DFT results

## Pd2AuZn [Cmmm]
hybrid DFT (HSE06) results
calculated band gap: 0.00 eV